DFT results

HISS run on CaPb2S3 [#164], on the lattice of CaSn2S3 finished: calculated band-gap energy = 1.8 eV
DFT-r2SCAN run on Ge2HgS2Te [#164] finished: density = 6.666 g/cc, mean nearest-neighbor separation = 2.764 angstrom, a = 4.006 angstrom, c lattice constant = 9.634 angstrom, average Hg-site bond length (6 nearest neighbors) = 2.811 angstrom
HSE06+D3 run on SiH2Br2 [C2/c] finished: volume = 25 Å^3/atom
DFT-PBEsol run on In3P2Sb [I4/mmm] finished: average DOS within approximately ±0.2 eV of the Fermi level = 0.508 states/eV per atom
sX-LDA run on Y2AsBi [#123] finished: calculated band-gap energy = 0.0 eV
DFT-HSE06 run on Pd6AlSn [Amm2] finished: average DOS within approximately ±0.4 eV of the Fermi level = 0.456 states/eV per atom
DFT-HSE06 run on Lu3MnFeSb3O14 [#166], on the lattice of La3MnFeSb3O14 finished: largest single-site spin moment (m_max) = 4.607 Bohr magnetons
optB88-vdW run on TaSn2S3Se3 [#156] finished: calculated band-gap energy = 0.0 eV
SevenNet-l3i5 (machine-learned potential) run on Hf4Ru3Zn [#123] finished: bulk elastic modulus = 165 GPa
DFT-r2SCAN run on NiZn2Al [#194] finished: volume = 14 Å^3/atom
PBEsol+DMFT run on Sc2CrNi9 [#123], +1% uniaxial strain along [001] finished: highest long-lived on-site d-electron moment in the paramagnetic (PM) phase = 1.673 Bohr magnetons, instantaneous d-shell moment (maximum over sites) = 2.614 Bohr magnetons, mass enhancement m*/m = 2.333
DFT-PBEsol run on W8Re [#139] finished: density = 19.64 g/cc, mean nearest-neighbor separation = 2.721 angstrom, a = 9.439 angstrom, c lattice constant = 3.146 angstrom, mean first-shell distance at the W site = 2.840 angstrom
PET-OMAD-S (machine-learned potential) run on Cd3InTa2Pd18 [#107] finished: ΔH_f = -0.4 eV atom⁻¹
DFT-PBEsol run on Sr2SnTe3 [#164], on the lattice of Ca2SnTe3 finished: modulus of rigidity (Hill average) = 26.40 GPa, modulus of elasticity (Hill average) = 68.65 GPa, elastic stiffness c11 = 90.15 GPa, elastic stiffness c12 = 29.41 GPa, elastic stiffness c13 = 49.93 GPa
evGW@r2SCAN run on KIrS2 [#166] finished: calculated E_g (direct) = 2.503 eV
DFT-r2SCAN run on Rb5RhSO2 [#123] finished: ΔH_f = -1.1 eV atom⁻¹